HSE06 predicts that Pt incorporated on the Zn sublattice (Pt(Zn)) in ZnO (zinc oxide) (charge +2, spin 1, about C3v symmetry, nucleus: Pt with 5 O at 2.00 to 2.03 Å, part of the defect and with the most spin) (remark: transition-metal guests' couplings missed their lab check; the ground state is unsure; much of the isotropic part may be the PAW potential's error; the orbital term is left out, and may be large) has a principal ¹⁹⁵Pt hyperfine value (smallest in size) of -949 MHz, a principal ¹⁹⁵Pt hyperfine value (middle in size) of -949 MHz, a principal ¹⁹⁵Pt hyperfine value (largest in size) of -1779 MHz and a core-polarization part of the isotropic ¹⁹⁵Pt hyperfine coupling of -1012 MHz.
HSE06 gives a defect pair of a substitutional As atom and a substitutional Pt atom (As(Si)–Pt(Si)) in Si (charge 0, spin 1/2, about Cs symmetry, nucleus: Pt with 3 Si at 2.31 to 2.33 Å and 1 As at 2.43 Å, part of the defect and with the most spin) (remark: transition-metal guests' couplings missed their lab check; much of the isotropic part may be the PAW potential's error; the orbital term is left out, and may be large) a principal ¹⁹⁵Pt hyperfine value (smallest in size) of 259 MHz, a principal ¹⁹⁵Pt hyperfine value (middle in size) of -511 MHz, a principal ¹⁹⁵Pt hyperfine value (largest in size) of -705 MHz and a core-polarization part of the isotropic ¹⁹⁵Pt hyperfine coupling of -125 MHz.